DFT results

[GGA-PBEsol] hexagonal MoRu3 (P63/mmc): ρ(300 K) = 19 μΩ cm
[r²SCAN] tetragonal Ti2VB2 (P4/mbm): ρ(300 K) = 26 μΩ cm
[GGA-PBEsol] hexagonal Zr5AlC2 (P-6m2): ρ(300 K) = 43 μΩ cm
[r²SCAN] TiCu2Ga (F-43m): ρ(300 K) = 26 μΩ cm
[GGA-PBEsol] cubic MgRuAgSi (F-43m): ρ(300 K) = 19 μΩ cm
[GGA-PBEsol] orthorhombic HfTaZn (Ima2): ρ(300 K) = 47 μΩ cm
[r²SCAN] monoclinic TiMoSi4 (C2/m): ρ(300 K) = 15 μΩ cm
[r²SCAN] tetragonal Ru2IrNi2Al5 (P4mm), uniaxial [100] strain of -3%: ρ(300 K) = 12 μΩ cm
[GGA-PBEsol] cubic Ag (Fm-3m), uniaxial [110] strain of -2%: ρ(300 K) = 2 μΩ cm; vs measured: unstrained Ag (Fm-3m): resistivity 1.62 μΩ cm (300 K, conductivity)
[r²SCAN] LiCu3 (Pmm2), on the lattice of PdCu3: ρ(300 K) = 6 μΩ cm
[r²SCAN] rhombohedral PtRu (R-3m), constrained to the PtCu lattice: ρ(300 K) = 9 μΩ cm
[GGA-PBEsol] cubic ScAuZnIn (F-43m) (remark: doubtful: two programs disagree under PBEsol): ρ(300 K) = 17 μΩ cm
[GGA-PBEsol] hexagonal Sr2NiCuSb2 (P-6m2): ρ(300 K) = 25 μΩ cm
[GGA-PBEsol] V4CN (C2/m): ρ(300 K) = 18 μΩ cm
[GGA-PBEsol] rhombohedral Lu2PtAl3 (R-3m): ρ(300 K) = 24 μΩ cm
[r²SCAN] tetragonal ZrTiAg2Cu2In2 (P-4m2): ρ(300 K) = 25 μΩ cm